DFT results

Task: estimate the transition-state theory on optB88-vdW//r2SCAN+rVV10 result for the reaction [C4H7O]* + Ru(PhEt)(Et-chd) → [C4H7O]Ru(PhEt)* + Et-chd (Ru(PhEt)(Et-chd) = (1-ethyl-1,4-cyclohexadiene)(ethylbenzene)ruthenium) at a full inhibitor layer of butanal (bound by butanal → C4H7O* + ½ H2; 3.8 per nm²), less one molecule per cell, on clean Ru(0001) (10 Pa gas pressure, 1.57 nm² cell) (remark: not checked against measurements; a spectator ligand has slipped on or left its metal; from a constrained structure, not a true saddle; with estimated vibrations).
Answer: log10 of the net rate per site in s⁻¹ at 150 °C, for this reaction in the absence of competing ones -6.3, log10 of the net rate per site in s⁻¹ at 250 °C, for this reaction in the absence of competing ones -5.1 and log10 of the net rate per site in s⁻¹ at 350 °C, for this reaction in the absence of competing ones -4.3

Task: estimate the transition-state theory on optB88-vdW//r2SCAN+rVV10 result for the reaction O-[C3H9Si]* + AlMe3 → O-AlMe2* + [C3H9Si]Me (AlMe3 = trimethylaluminium) at a full inhibitor layer of (dimethylamino)trimethylsilane (bound by SiMe3(NMe2) + H* → SiC3H9* + C2H7N; 2.8 per nm²), less one molecule per cell, on non-crystalline SiO2 with 4.1 surface OH groups per square nanometer (10 Pa gas pressure, 1.45 nm² cell) (remark: not checked against measurements; one patch of a glass that a learned potential made; the slab has a lower form; with estimated vibrations).
Answer: log10 of the net rate per site in s⁻¹ at 150 °C, for this reaction in the absence of competing ones -16.4, log10 of the net rate per site in s⁻¹ at 250 °C, for this reaction in the absence of competing ones -13.7 and log10 of the net rate per site in s⁻¹ at 350 °C, for this reaction in the absence of competing ones -11.7

Q: What does transition-state theory on ωB97M-V//r2SCAN+rVV10 give for the reaction O-[C3H9Si]* + GaMe3 → O-GaMe2* + [C3H9Si]Me (GaMe3 = trimethylgallium) at a full inhibitor layer of (dimethylamino)trimethylsilane (bound by SiMe3(NMe2) + H* → SiC3H9* + C2H7N; 2.7 per nm²), less one molecule per cell, on amorphous Al2O3 with 7.2 OH per nm² (1.11 nm² cell, gas at 10 Pa) (remark: not checked against measurements; an unconfirmed saddle; one patch of a glass that a learned potential made; the slab has a lower form; with estimated vibrations)?
A: The log10 of the net rate per site in s⁻¹ at 150 °C, for this reaction in the absence of competing ones is -15.2, the log10 of the net rate per site in s⁻¹ at 250 °C, for this reaction in the absence of competing ones is -12.6 and the log10 of the net rate per site in s⁻¹ at 350 °C, for this reaction in the absence of competing ones is -11.0.

Q: What does transition-state theory on rev-vdW-DF2//r2SCAN+rVV10 give for the reaction MoO2Cl2 → MoO2Cl* + Cl* at a full inhibitor layer of hexamethyldisilazane (bound by SiMe3(NHSiMe3) → SiC3H10N* + SiC3H9*; 1.3 per nm²) on bare Mo(110) (1.54 nm² cell, gas at 10 Pa) (remark: not checked against measurements; an unconfirmed saddle; the adsorbed precursor is ionized, so this holds only at about one per cell; the inhibitors move aside, over an unknown barrier; with estimated vibrations)?
A: The log10 of the net rate per site in s⁻¹ at 250 °C, for this reaction in the absence of competing ones is 4.2, the log10 of the net rate per site in s⁻¹ at 400 °C, for this reaction in the absence of competing ones is 4.2 and the log10 of the net rate per site in s⁻¹ at 550 °C, for this reaction in the absence of competing ones is 4.1.

Task: estimate the transition-state theory on optB88-vdW//r2SCAN+rVV10 result for the reaction Hf(NMe2)4 → HfC8H24N4(H)* (in which the surface's O-H bond parts, with what it took from the surface in brackets; Hf(NMe2)4 = tetrakis(dimethylamido)hafnium) at a full inhibitor layer of pyrrole (bound by pyrrole + OH* → C4H4N* + H2O; 3.3 per nm²), less one molecule per cell, on non-crystalline HfO2 with 6.7 surface OH groups per square nanometer (10 Pa gas pressure, 1.19 nm² cell) (remark: not checked against measurements; a product has no bond to the surface, and might desorb; from a constrained structure, not a true saddle; one patch of a glass that a learned potential made; the product can fall back, so it assumes a further step that takes 1 s; with estimated vibrations).
Answer: log10 of the net rate per site in s⁻¹ at 150 °C, for this reaction in the absence of competing ones 1.6, log10 of the net rate per site in s⁻¹ at 250 °C, for this reaction in the absence of competing ones -2.2 and log10 of the net rate per site in s⁻¹ at 350 °C, for this reaction in the absence of competing ones -5.2

Q: What does transition-state theory on optB88-vdW//r2SCAN+rVV10 give for the reaction C5H13O2Si* → C3H7* + C2H6O2Si* at a full inhibitor layer of trimethoxy(propyl)silane (bound by Si(nPr)(OMe)3 → SiC5H13O2* + CH3O*; 1.7 per nm²) on bare TiN(100) (1.78 nm² cell) (remark: r2SCAN+rVV10 missed its lab check on layers' densities and losses; an unconfirmed saddle; the product can fall back, so it assumes a further step that takes 1 s; the products may lie far above their lowest places; the saddle may be that of another motion; with estimated vibrations)?
A: The log10 of the net rate per site in s⁻¹ at 150 °C, for this reaction in the absence of competing ones is -17.9, the log10 of the net rate per site in s⁻¹ at 250 °C, for this reaction in the absence of competing ones is -14.5, the log10 of the net rate per site in s⁻¹ at 350 °C, for this reaction in the absence of competing ones is -12.2 and the log10 of the net rate per site in s⁻¹ at 450 °C, for this reaction in the absence of competing ones is -10.5.

Task: estimate the transition-state theory on optB88-vdW//r2SCAN+rVV10 result for the reaction [C2H3O2]* + Mo(C6H6)2 → [C2H3O2]Mo(C6H6)* + C6H6 at a full inhibitor layer of acetic acid (bound by AcOH → C2H3O2* + ½ H2; 7.4 per nm²), less one molecule per cell, on clean W(110) (10 Pa gas pressure, 1.48 nm² cell) (remark: not checked against measurements; a lower path may exist; a structure isn't fully relaxed; from a constrained structure, not a true saddle; the top may be a constrained point on the way into the layer; the true top may be higher; with estimated vibrations).
Answer: log10 of the net rate per site in s⁻¹ at 150 °C, for this reaction in the absence of competing ones -29.7, log10 of the net rate per site in s⁻¹ at 250 °C, for this reaction in the absence of competing ones -24.2 and log10 of the net rate per site in s⁻¹ at 350 °C, for this reaction in the absence of competing ones -20.3

Q: What does transition-state theory on HSE06-D3(BJ)//r2SCAN+rVV10 give for the reaction N-H* + Hf(OtBu)4 → N-Hf(OtBu)3* + tBuOH (Hf(OtBu)4 = tetrakis(tert-butoxo)hafnium) at a full inhibitor layer of acetylacetone (enol) (bound by Hacac + NH2* → C5H7O2* + NH3; 3.4 per nm²) on amorphous Si3N4 surface with 4.3 NH2 nm⁻² and 4.3 NH nm⁻² (10 Pa gas pressure, 1.16 nm² cell) (remark: not checked against measurements; crowded by its periodic images; from a constrained structure, not a true saddle; its edge-sharing tetrahedra may be unusually reactive; one patch of a glass that a learned potential made; other bonds change too; the final products' energy is unknown; the slab has a lower form; with estimated vibrations)?
A: The log10 of the net rate per site in s⁻¹ at 150 °C, for this reaction in the absence of competing ones is -96.7, the log10 of the net rate per site in s⁻¹ at 250 °C, for this reaction in the absence of competing ones is -79.6 and the log10 of the net rate per site in s⁻¹ at 350 °C, for this reaction in the absence of competing ones is -67.9.

Q: What does transition-state theory on r2SCAN+rVV10 give for the reaction C4H9S* + H2O → BuSH + OH* at a full inhibitor layer of butanethiol (bound by BuSH + OH* → C4H9S* + H2O; 2.7 per nm²) on amorphous TiO2 with 4.1 OH per nm² (1.46 nm² cell, gas at 10 Pa) (remark: this method missed its lab check on layers' densities and losses; one patch of a glass that a learned potential made; the loss may only thin the layer)?
A: The log10 of the net rate per site in s⁻¹ at 150 °C, for this reaction in the absence of competing ones is 4.3, the log10 of the net rate per site in s⁻¹ at 250 °C, for this reaction in the absence of competing ones is 3.8, the log10 of the net rate per site in s⁻¹ at 350 °C, for this reaction in the absence of competing ones is 3.4 and the log10 of the net rate per site in s⁻¹ at 450 °C, for this reaction in the absence of competing ones is 3.1.